Calculated properties

| Formula | Symmetry | System | Theory | Calculated band gap [eV] | measured |
|---|---|---|---|---|---|
| triclinic C5H4N2O3Se2 | P-1 | - | optB88-vdW | 2.17 | - |
| C9H5N | P-1 | - | r2SCANh | 3.66 | - |
| hexagonal ZrTe | P6_3/mmc | at the lattice parameters of TiTe | LDA+SOC | 0.00 | - |
| GeBi2Te4 | R-3m | - | rev-vdW-DF2 | 0.49 | band gap = 0.18 eV |